DFT results

r2SCAN predicts that Ba₂BiVN₄ (barium bismuth vanadium nitride) (space group P4mm) (at 16 gigapascals) has a change in volume of -12.69 %.

HSE06+D3 gives B1 Se1 (space group R3̄m) (at 4 gigapascals) a change in volume of -9.515 %.

r2SCAN predicts that Hf₄MnFe₃ intermetallic (space group P4/mmm) (at 2 gigapascals) has a change in volume of -1.136 %.

r2SCAN predicts that ordered Ta₀.₂Nb₀.₈N (space group R3̄m) (at 6 gigapascals) has a change in volume of -1.761 %.

HSE06+D3 gives C1 Se2 (space group P4₂/mnm) (at 1 gigapascals) a change in volume of -18.31 %.

HSE06+D3 gives C1 O2 (space group Pnma) (at 4 gigapascals) a change in volume of -22.47 %.

r2SCAN gives Ti₂Ag₃ intermetallic (space group I4/mmm) (at 15 gigapascals) a change in volume of -9.512 %.

r2SCAN gives Ti₅Co₃ intermetallic (space group P4/mmm) (at 12 gigapascals) a change in volume of -7.067 %.